First-principles data

We ran r2SCAN+rVV10 on the reaction SiH2CH3* + H* → SiH2* + CH4(g) (elimination from an adsorbed fragment; the group's CH3 leaves with the other site's H) at two bonded surface atoms (Ge-SiH2CH3 and Ge-H) on otherwise H-covered Ge(110) (1.36 nm² cell) and found that its zero-point-energy correction to the energy barrier from the initial state of the path is -0.09 eV.
When the reaction O-Si(SiCl3)Cl(OH)* + H2O → O-Si(SiCl3)(OH)2* + HCl (co-reactant's ligand exchange; following O-H* + Si2Cl6 → O-Si(SiCl3)Cl2* + HCl and then O-Si(SiCl3)Cl2* + H2O → O-Si(SiCl3)Cl(OH)* + HCl; the grafted Si is bonded to one O of the surface; SiCl3 = trichlorosilyl) on α-cristobalite SiO<sub>2</sub>(101) with a single-silanol surface concentration of 4.9 × 10¹⁴ cm⁻² (simulation cell of area 1.63 nm²) is calculated with r2SCAN+rVV10, the change in zero-point energy from the adsorbed initial state to the transition state is -0.07 eV, the ΔE<sub>ZPE</sub> of the TS, referenced to infinitely separated reactants is 0.04 eV, the ZPE correction to the pre-reaction adsorption energy is 0.11 eV and the ΔE<sub>ZPE</sub> of reaction, separated products minus separated reactants is -0.04 eV.
When the reaction N-Si(SiCl3)Cl2* + N2H4 → N-Si(SiCl3)Cl(NHNH2)* + HCl (co-reactant's ligand exchange; following N-H* + Si2Cl6 → N-Si(SiCl3)Cl2* + HCl; the grafted Si is bonded to one NH of the surface; SiCl3 = trichlorosilyl) on β-Si3N4(0001) with 6.0 NH2 and 6.0 NH per nm² (1.50 nm² cell) is calculated with r2SCAN+rVV10, the change in activation energy on including ZPE, with the adsorbed state as the initial state is -0.07 eV, the ZPE contribution to the saddle-point energy relative to the separated reactants is 0.05 eV, the ZPE correction to the adsorption energy of the unreacted adsorbed state is 0.12 eV and the ZPE contribution to the overall reaction energy, with reactants and products both at infinite separation is -0.10 eV.